Computed values

Q: What does HSE06 give for NaGaC2O6 (R-3)?
A: The calculated minimum direct band gap is 6.77 eV and the calculated SOC-corrected band gap is 5.93 eV.

Q: What does HSE06 give for Na3La2PuSe6 (C2/m)?
A: The calculated minimum direct band gap is 2.72 eV.

Q: What does HSE06 give for Ca10P6O24S (P-3)?
A: The calculated minimum direct band gap is 5.20 eV and the calculated SOC-corrected band gap is 5.18 eV.

Q: What does HSE06 give for NaI·H2O (Pmma)?
A: The calculated minimum direct band gap is 4.86 eV, the calculated SOC-corrected band gap is 4.57 eV and the calculated min. direct gap (incl. SOC) is 4.59 eV.

Task: estimate the HSE06 result for Ba7H12Br2 (P-6).
Answer: calculated minimum direct band gap 4.42 eV and calculated SOC-corrected band gap 4.36 eV

Task: estimate the HSE06 result for MoFr2OCl5 (I4mm).
Answer: calculated minimum direct band gap 2.99 eV

Task: estimate the HSE06 result for Cd3K2Ge2S8 (C2).
Answer: calculated minimum direct band gap 3.10 eV and calculated SOC-corrected band gap 2.83 eV

Task: estimate the HSE06 result for BiTlO2 (C2/c).
Answer: calculated minimum direct band gap 2.77 eV, calculated SOC-corrected band gap 1.70 eV and calculated min. direct gap (incl. SOC) 2.71 eV

Q: What does HSE06 give for Ni2GeB2O6 (R-3)?
A: The calculated minimum direct band gap is 4.03 eV.

Task: estimate the HSE06 result for K3TiO3NH2 (P-1).
Answer: calculated minimum direct band gap 5.31 eV and calculated SOC-corrected band gap 5.30 eV

Task: estimate the HSE06 result for ScMoO4F (C2/m).
Answer: calculated minimum direct band gap 5.29 eV and calculated SOC-corrected band gap 5.26 eV

Task: estimate the HSE06 result for CeCmZr2O7 (Imma).
Answer: calculated minimum direct band gap 2.93 eV